Formula & Space group & System & Method & Remark & Result \\
\hline
Co3Al/a-HfO2 gate stack & - & - & r2SCAN with HSE06 band edges & a learned potential made the glass; doubtful & p-SBH 3.90 eV \\
Fm-3m Co2FeAl(110) on Im-3m Fe(110) & - & - & r2SCAN+rVV10 & - & W_sep 5.66 J m-2; minimum interfacial distance 2.41 angstrom; contact potential difference Φ(film) − Φ(substrate) -0.187 eV \\
CuInSe2(110) (I-42d) covered by LaScO3(001) (Pnma) & - & - & r2SCAN+rVV10 with HSE06 band edges & - & band offset VBM(film) − VBM(substrate) -2.18 eV; band offset CBM(film) − CBM(substrate) 2.92 eV \\
CuAl(001) (C2/m)/Ga4GeO8(001) (C2/m) interface & - & - & r2SCAN+rVV10 & - & minimum interfacial distance 1.77 angstrom; interface dipole barrier -1.36 eV \\
Cu(100) (Fm-3m)/TbN(100) (Fm-3m) interface & - & - & r2SCAN+rVV10 with HSE06 band edges & this method failed a lab check: a barrier's change between two metals on one substrate; 4f levels left out & n-SBH -0.240 eV; p-SBH 0.969 eV \\
Ga1 N1 O2 Zn2 & No. 186 & partner: Ag(111) & r²SCAN & - & work of adhesion at the interface with Ag(111) calculated with the r2SCAN functional 0.77 J m-2; adhesion-to-cohesion ratio for contact with silver (111) at the r²SCAN level 0.42; interfacial energy with Ag(111) (r2SCAN) 1.59 J m-2 \\
Na(110) bonded to YAlO3(100) & - & - & r2SCAN+rVV10 with HSE06 band edges & - & n-SBH 2.23 eV \\
SbTe & P-3m1 & - & r2SCAN+rVV10 & - & magnetic moment 0.00 μB/atom \\